Task: estimate the GGA-PBEsol result for polar orthorhombic HfO$_2$ (space group Pca2_1) with 3.12% of the cations replaced by Ca and 6.25% by Nb (σ = 0, Hf$_{29}$Nb$_2$CaO$_{64}$ SQS (one configuration), homogeneous P reversal through Pbcm, O anions traversing the metal planes) (remark: the same calculation in r2SCAN+rVV10 missed its lab check; real films switch at far lower fields).
Answer: E$_c$ (intrinsic, max. path slope, forward) 18.8 MV/cm and intrinsic coercive field from the maximum slope of the switching path, backward 19.7 MV/cm

Q: What does RPBE at r2SCAN's lattice give for a Si vacancy complexed with B at the Si position in zincblende SiGe (an ordered alloy, charge 0, Cs symmetry, local vibrational mode: the highest of 3) (remark: the cell may be too small; may depend on the cell's size and k-points)?
A: The wave number within the harmonic approximation is 562 cm-1.

Q: What does RPBE//rev-vdW-DF2 give for the reaction Ni(CH2CHCH2)(Cp)* + H* → Ni(CH2CHCH2)* + CpH* on Ni/Si-terminated NiSi(111) precovered with 2.6 H per nm² (1.16 nm² cell) (remark: the layer rearranges into a higher form than its reference, and a lower one may exist; DFT didn't follow the whole path)?
A: The activation energy E$_a$ (reference: reactants adsorbed separately) is 0.92 eV.

Q: What does HSE06 hybrid DFT give for N on O's site next to a vacancy of O in monoclinic HfO2 (P21/c) (on the O site with 4 Hf neighbours at a mean 2.20 Å and the O site with 4 Hf neighbours at a mean 2.20 Å, net spin 1 μB at charge 0 and 0 μB at charge -1, in a metastable form at charge 0) (remark: the host also self-traps holes; such barriers missed their lab check, and real ones can be far lower)?
A: The activation barrier for capture of a hole at charge -1, Marcus model is 2.37 eV.